Computed values

DFT-LDA gives BGa<sub>3</sub>P<sub>4</sub> in No. 8 an electron effective mass of 0.37 mₑ.

r2SCAN+rVV10 predicts that LuIn3GaN5 in R3m has an electron effective mass of 0.10 mₑ.

SCAN+rVV10 predicts that Li2Ba2PAs in P-6m2 (remark: doubtful) has an electron effective mass of 0.30 mₑ.

mBEEF predicts that ordered Cd<sub>0.5</sub>Zn<sub>0.5</sub>S<sub>0.75</sub>Se<sub>0.25</sub> in No. 38 has an electron effective mass of 0.18 mₑ.